First-principles data

[r2SCAN+rVV10] TlCmTe2 [R-3m]: total magnetic moment = 0.00 μB per formula unit
[r²SCAN] orthorhombic Cm3NbO7 [Cmcm]: total magnetic moment = 0.00 μB per formula unit
[r2SCAN+rVV10] rhombohedral Cm2AsSe [R-3m]: total magnetic moment = 0.00 μB per formula unit
[r²SCAN] hexagonal AlCm3TiS7 [P6_3]: total magnetic moment = 5 μB per formula unit, saturation magnetization = 0.23 T
[r²SCAN] Sr2CmOsO6 [P21/c]: total magnetic moment = 4 μB per formula unit, saturation magnetization = 0.33 T
[r2SCAN+U] KMnCmWO6 [P21]: total magnetic moment = 0.00 μB per formula unit
[r²SCAN] tetragonal YCm4N5 [I4/m]: total magnetic moment = 27.99 μB per formula unit, saturation magnetization = 2.08 T, spin polarization of the density of states at the Fermi level = 63 %
[r²SCAN] orthorhombic SrCm2O4 [Cmcm]: total magnetic moment = 0.00 μB per formula unit
[r²SCAN] tetragonal LaCuCmO4 [I4mm]: total magnetic moment = 0.00 μB per formula unit
[r2SCAN+U] monoclinic Ca3CmTi4O12 [Pm]: total magnetic moment = 6 μB per formula unit, saturation magnetization = 0.31 T, spin polarization of the density of states at the Fermi level = -99 %
[r²SCAN] monoclinic K2CmF7 [C2/c]: total magnetic moment = 5 μB per formula unit, saturation magnetization = 0.39 T
[r²SCAN] BaCmSi4N7 [P63mc]: total magnetic moment = 0.00 μB per formula unit
[r²SCAN] orthorhombic CmWN3 [Ama2]: total magnetic moment = 0.00 μB per formula unit
[r2SCAN+rVV10] monoclinic Cm2SeCl4 [C2/c]: total magnetic moment = 0.00 μB per formula unit
[r²SCAN] RaCoCm2S5 [I4/mcm]: total magnetic moment = 0.00 μB per formula unit
[r²SCAN] rhombohedral CmBN2 [R-3c]: total magnetic moment = 0.00 μB per formula unit